O3-sodium cobalt oxide, at a temperature of 300 K
functional: r²SCAN+U
median vg of heat-carrying phonons along the κ_max direction: 3.5 km/s
median lifetime of phonons carrying heat along the best-conducting direction: 9.3 ps

Ruddlesden–Popper Ti₂Nd₂O₅S₂
functional: r²SCAN
formation enthalpy: -3.2 eV atom⁻¹

rhombohedral Ti₇Ca₂O₁₆ in R-3, #148, negative charge carriers (e⁻)
functional: HSE06 with spin–orbit coupling
remark: The electrons are so heavy that they may hop rather than move in bands, which the calculation assumes
S (900 K, doping 1e+18 cm⁻³): -877 μV K⁻¹
S (900 K, doping 1e+19 cm⁻³): -679 μV K⁻¹
S (900 K, doping 1e+20 cm⁻³): -481 μV K⁻¹
S (900 K, doping 1e+21 cm⁻³): -281 μV K⁻¹

orthorhombic barium digermanide, at a temperature of 300 K
functional: r²SCAN
κ_lat: 1.0 W m⁻¹ K⁻¹
lattice thermal conductivity without isotope scattering: 1.1 W m⁻¹ K⁻¹
phonon thermal conductivity for a grain size of 100 nm: 0.82 W m⁻¹ K⁻¹
phonon thermal diffusivity: 0.80 mm²/s
isochoric heat capacity Cv: 1.31 MJ/(m³ K)
anharmonic linewidth/frequency (heat-capacity-weighted, %): 2.0

rhombohedral zinc germanate, hole carriers
functional: r²SCAN with spin–orbit coupling
remark: The holes are so heavy that they may hop rather than move in bands, which the calculation assumes
S (600 K, doping 1e+18 cm⁻³): 824 μV K⁻¹
S (600 K, doping 1e+19 cm⁻³): 626 μV K⁻¹
S (600 K, doping 1e+20 cm⁻³): 427 μV K⁻¹
S (600 K, doping 1e+21 cm⁻³): 229 μV K⁻¹

rhombohedral FeBi₂YO₆ in R3, #146
functional: r²SCAN+U
vibrational free energy F_vib at T = 50 K: 52 meV/atom
vibrational free energy F_vib at T = 100 K: 49 meV/atom
vibrational free energy F_vib at T = 200 K: 36 meV/atom
vibrational free energy F_vib at T = 298 K: 14 meV/atom
vibrational free energy F_vib at T = 600 K: -92 meV/atom
vibrational free energy F_vib at T = 1000 K: -290 meV/atom

tetragonal ordered CuIn₀.₅Al₀.₅Te₂ in I-4, #82, hole carriers
functional: HSE06 with spin–orbit coupling
S (900 K, doping 1e+18 cm⁻³): 613 μV K⁻¹
S (900 K, doping 1e+19 cm⁻³): 416 μV K⁻¹
S (900 K, doping 1e+20 cm⁻³): 229 μV K⁻¹
S (900 K, doping 1e+21 cm⁻³): 92 μV K⁻¹

monoclinic ordered AgAlSe₁.₅S₀.₅ in C2, #5
functional: r²SCAN
longitudinal piezoelectric e constant maximised over direction: 0.30 C m⁻²
piezoelectric coefficient d33 maximized over crystal orientation: 7.0 pC/N
highest piezoelectric d constant for shear deformation: 18.0 pC/N
largest longitudinal open-circuit electric field per unit uniaxial stress: 89.6 mV m/N
maximum k_t²: 1.4 %
max. thickness-shear k²: 4.9 %

cubic SnCdLi₂ in F-43m, #216
functional: r²SCAN with spin–orbit coupling
remark: The undoped crystal's own electrons and holes change the coefficient by 10 μV/K or more up to 10²⁰ per cm³ at 300 K, up to 10²⁰ at 600 K and up to 10²⁰ at 900 K, and the second set's often at heavier doping and lower temperature too. Those values hang on the overlap, and on giving electrons and holes the same relaxation time. r2SCAN can close a real gap. HSE06 gives these bands no gap
intrinsic carrier conc. (T = 300 K): 6.6e+19 cm^-3
intrinsic carrier conc. (T = 600 K): 9.6e+19 cm^-3
intrinsic carrier conc. (T = 900 K): 1.4e+20 cm^-3

ZrTi2Pt4Sb4 in I-42m
functional: r²SCAN with spin–orbit coupling
remark: The undoped crystal's own electrons and holes change the coefficient by 10 μV/K or more up to 10¹⁹ per cm³ at 900 K, and the second set's often at heavier doping and lower temperature too. Those values hang on the gap, and on giving electrons and holes the same relaxation time. HSE06 gives these bands a gap of 1.40 eV
undoped thermopower S at 600 K with relaxation time inversely proportional to the DOS: -321 μV K⁻¹
undoped thermopower S at 900 K with relaxation time inversely proportional to the DOS: -203 μV K⁻¹

orthorhombic MnGeO₄ in Cmmm, #65, at a temperature of 300 K
functional: r²SCAN+U
cutoff frequency for 50% of the phonon heat transport in 100 nm grains: 187 cm⁻¹
cutoff frequency for 90% of the phonon heat transport in 100 nm grains: 355 cm⁻¹

LaBi in Fm-3m
functional: r²SCAN with spin–orbit coupling
remark: The undoped crystal's own electrons and holes change the coefficient by 10 μV/K or more up to 10²⁰ per cm³ at 300 K, up to 10²⁰ at 600 K and up to 10²¹ at 900 K, and the second set's often at heavier doping and lower temperature too. Those values, of which some even have their sign reversed, hang on the overlap, and on giving electrons and holes the same relaxation time. r2SCAN can close a real gap. HSE06 gives these bands no gap
undoped thermopower S at 300 K with relaxation time inversely proportional to the DOS: 0 μV K⁻¹
undoped thermopower S at 600 K with relaxation time inversely proportional to the DOS: 0 μV K⁻¹
undoped thermopower S at 900 K with relaxation time inversely proportional to the DOS: 0 μV K⁻¹